Calculated properties

trigonal Ti<sub>5</sub>FeSb<sub>6</sub> (titanium iron antimonide) (P-3m1, No. 164), (10-10) slab by DFT-r2SCAN -> surface energy 1.1 J/m2
monoclinic Pd<sub>4</sub>P (palladium phosphide) (Pm, No. 6), (11-1) slab by DFT-r2SCAN -> surface energy 1.4 J/m2
trigonal MnFeRuO<sub>6</sub> (manganese iron ruthenium oxide) (P312, No. 149), (10-11) slab by r2SCAN+U -> surface energy 1.1 J/m2
K2MgSiO4 (C2221), (110) surface by DFT-r2SCAN -> surface energy 0.8 J/m2
orthorhombic intermetallic Cs<sub>3</sub>CaInSn<sub>3</sub> (Pnma, No. 62), (101) slab by DFT-r2SCAN (remark: perhaps lowered by a distortion) -> surface energy 0.2 J/m2
tetragonal Fe<sub>2</sub>GeO<sub>5</sub> (P4<sub>2</sub>/mbc, No. 135), (100) slab by DFT-r2SCAN -> surface energy 1.3 J/m2
orthorhombic ScGaAl<sub>2</sub>O<sub>6</sub> (scandium gallium aluminum oxide) (Pna2<sub>1</sub>, No. 33), (011) slab by DFT-r2SCAN -> surface energy 1.3 J/m2
Mn<sub>2</sub>Nb Laves phase, (10-10) slab by DFT-r2SCAN -> surface energy 2.2 J/m2
orthorhombic PdTiO<sub>4</sub> (palladium titanium oxide) (Pmn2<sub>1</sub>, No. 31), (031) slab by DFT-r2SCAN (remark: may be polar) -> surface energy 1.4 J/m2
cubic intermetallic Ti<sub>5</sub>Mn<sub>7</sub>Sn<sub>4</sub> (P-43m, No. 215), (210) slab by DFT-r2SCAN -> surface energy 1.5 J/m2
rhombohedral intermetallic Mn<sub>2</sub>Fe<sub>2</sub>Co (R3m, No. 160), (11-26) slab by DFT-r2SCAN -> surface energy 2.2 J/m2
monoclinic KTlBiF<sub>6</sub> (potassium thallium bismuth fluoride) (P2<sub>1</sub>/c, No. 14), (31-1) slab by DFT-r2SCAN -> surface energy 0.3 J/m2
Li3Mn4N4 (I-42m), (103) surface by DFT-r2SCAN (remark: perhaps lowered by a distortion) -> surface energy 0.9 J/m2
MnCr2VTe6 (P-31m), (0001) surface by DFT-r2SCAN -> surface energy 0.5 J/m2
rhombohedral MgTiO<sub>2</sub> (magnesium titanium oxide) (R-3m, No. 166), (10-14) slab by DFT-r2SCAN -> surface energy 0.9 J/m2
triclinic B<sub>2</sub>N<sub>2</sub>Se (P1, No. 1), (001) slab by DFT-r2SCAN -> surface energy 0.0 J/m2